Computed values

Q: What does DFT-HSE06 give for a C dangling bond (backed by three Si) near the interface of SiO2 on the polar faces of 4H-SiC (0.8 Å into the 4H-SiC from interface 2, the C face, (000-1), of 4H-SiC against SiO2, total charge 0, reaction: C• + H2 → C-H + H) (remark: one path at one site in one model; this method missed its lab check)?
A: The E_IS relative to neutral DB + H2(g) is 0.42 eV, the ΔE_TS vs. DB⁰ + H2(g) is 0.57 eV and the reaction energy for infinitely separated reactants and products is 0.07 eV.